First-principles data

r²SCAN run on V2N (P-31m), vacancy-mediated migration of iridium, V-site substitutional–vacancy pair, vacancy also on the V site (remark: not checked against measurements) finished: solute–vacancy binding enthalpy at 0 K (positive when the pair is bound) = 0.52 eV
HISS run on substitutional fluorine impurity (F_O) in an amorphous oxide of Ga and Zn in the atomic ratio 5:1, at an O position whose bonds measured 1.90 and 1.92 Å to Ga and 2.01 and 2.12 Å to Zn before the defect was created (remark: a learned potential made the glass; not checked against measurements; one site in one model; includes a lasting rearrangement of the glass) finished: Fermi level, counted upwards from the conduction band minimum, at which the ion takes two electrons and parts into a neutral O vacancy and a distant ion (charge +1) = -0.01 eV
CCSD(T) with a fixed core hole on r²SCAN+rVV10 geometries run on gaseous diethyl ether (Et2O), O atom (bonded to 2 C), in the isolated-molecule limit finished: O 1s binding energy shift relative to O bonded to 2 H in gas-phase H2O = -1.71 eV
DD-PBE0 on HSE06 geometries run on wurtzite GaN (P63mc), substitutional silver on the gallium site, charge 0, spin 1, about Cs symmetry, nucleus: Ga with 4 N at 1.92 to 1.96 Å, 3.86 Å from the atom with the most spin, mean of 2 alike finished: ⁶⁹Ga quadrupolar coupling constant CQ = 5.60 MHz, Voronoi spin population of the atom = 0.003 electrons
r²SCAN+rVV10 run on a rearranged form of bare C54-TiSi2(001), after adsorbing 15.3 N per nm², 1.57 nm² cell (remark: a rebuilt layer, which a real surface needn't reach; from a provisional projection) finished: mean ICOHP of the intact Si–Ti back bonds before modification, for surface Si bonded to 4 N of the added atoms = -2.13 eV, ICOHP_avg,after of retained Si–Ti back bonds for surface Si coordinated by 4 added N = -0.42 eV
r²SCAN+rVV10//rev-vdW-DF2 run on solid Cu(C7H11N2)(C6H12) (C7H11N2 has SMILES CC([NH-])=CC1=NCCC1, C6H12 has SMILES C=CC(C)(C)C), molecular crystal, P212121, Z = 4 (primitive cell) (remark: the same calculation in rev-vdW-DF2 missed its lab check on differences between like compounds) finished: ΔH_sub(298 K) = 113.9 kJ/mol
r²SCAN run on cubic Y2O3 (Ia-3), Bi on Y's site, on the Y site with 6 O neighbours at a mean 2.28 Å, net spin 1 μB at charge -1 and 0 μB at charge -2, in a metastable form at charge -2 (remark: one charge is never the lowest (negative U); the host also self-traps holes; such barriers missed their lab check, and real ones can be far lower) finished: Marcus barrier height for hole trapping at the defect with charge -2 = 1.57 eV
PBE0-D3(BJ) on r²SCAN+rVV10 geometries run on Zn2SiO4 in the amorphous state, reaction Si-O + CH3OH → Si-OCH3 + H-O of one molecule with one Si-O bond, at one 1.58 Å bond of the attacked SiO4 unit, selected for low transition-state energy, the leaving O bridging 1 Si and 1 Zn at an angle of 136° (remark: the same calculation in r2SCAN+rVV10 missed its lab check on reaction energies; a learned potential made the glass; other bonds change too; the search is unsure in glasses with a metal; the attacked bond doesn't fully break; counted from a lower form of the glass) finished: reaction energy ΔE referenced to the isolated molecule and the bare glass, negative if favorable = 0.05 eV